DFT results

Formula  Symmetry  System  Functional  Remark  me* [m_e]
InGa3TeSe2S  Pm, monoclinic  -  rev-vdW-DF2  -  0.10
Ag2SnTiS4  Pmn2_1, orthorhombic  -  HISS  -  0.88
YNbN2O  Pmc2_1, orthorhombic  -  hybrid DFT (HSE06)  doubtful  1.04
K2NaLiTe2  P-4m2, tetragonal  -  SCAN  -  0.25
Bi2O2ClBr  P4mm, tetragonal  two-dimensional crystal, 2 monolayers  r2SCAN+D3(BJ)  -  0.27
SrInBF6  P1  sheet, 2 layers  vdW-DF  -  0.71
Sc4GaN5  Immm  -  DFT (r2SCAN)  -  0.32
K2TlCl3  Immm  -  r2SCAN+D3(BJ)-ATM  doubtful  1.08
WSTe  Pm  -  mTASK  -  0.55
Hf3SiO8  Immm, orthorhombic  -  TASK  doubtful  1.08
ordered Cd0.8Zn0.2S  R3m, rhombohedral  -  DFT (r2SCAN)  -  0.16
Sc2In2Al3N7  Cm, monoclinic  -  DFT (r2SCAN)  -  0.88
Y4Cd2MgZnAs4O4  I-42m  -  hybrid DFT (HSE06)  -  1.15
ordered SnS1.5Se0.5  Cm, monoclinic  two-dimensional crystal, 1-layer-thick film  DFT (r2SCAN)  doubtful  0.36
Ca2BiF  P4/nmm  -  DFT (r2SCAN)  -  0.90
Cd5Se2STe2  Imm2, orthorhombic  -  DFT (PBEsol)  doubtful: the gap is so narrow that the bands may be inverted  0.05